Computed values

Compound  Symmetry  Theory  C44 [GPa]  Voigt-Reuss-Hill Poisson ratio ν_VRH  Polycrystalline longitudinal elastic wave velocity vl [km/s]  Transverse elastic wave velocity in the polycrystal [km/s]  θD from the mean sound velocity [K]
BeCdSSe  R3m  PET-MAD-S 1.6+D3(BJ) (machine-learned potential)  25.60  0.307  4.740  2.500  303.1